formula	space group	system	theory	result
ZrTaGe2Si2	C2	-	DFT-PBEsol	enthalpy of formation -0.52 eV per atom
Ga6P4SbAs	Cm	-	PET-OMAD-S+D3(BJ) (machine-learned potential)	enthalpy of formation -0.29 eV per atom
AsSbSe3	-	2D sheet	DFT-PBE	computed Eg (direct) 0.986 eV
RuMoN2	R-3m	-	optB88-vdW	volume 10.1 Å3/atom